When the (110) surface of InSb (F-43m) is measured, the ionisation energy is 4.84 eV (single crystal, (110) face, 1x1 surface). When InSb-I(110) surface (film thickness 9.2 Å) is calculated with r2SCAN+rVV10, the ionization potential is 4.77 eV. We ran PBE on a (110) surface slab of ZrSnS4 (approximately 8 Å thick, {100} in cubic notation, with selenium replacing the outermost sulfur) and found that its ionization potential is 5.84 eV. We ran PBEsol on MgLa2TiO6(11-20) surface [R-3] (film thickness 11.1 Å) and found that its ionization potential is 6.06 eV. When ilmenite-type MgSiO3(10-11) surface (film thickness 7.9 Å) is calculated with PBEsol, the ionization potential is 5.56 eV.